rutile SnO2, native O interstitial, charge +1, spin 1/2, about C1 symmetry, nucleus: Sn with 6 O at 2.04 to 2.09 Å, 3.41 Å from the atom with the most spin
functional: r2SCAN on HSE06 geometries
remark: the isotropic part lacks core polarization
a_iso(¹¹⁹Sn): -5.16 MHz
axial hyperfine parameter b(¹¹⁹Sn) in A∥ = a + 2b: -0.74 MHz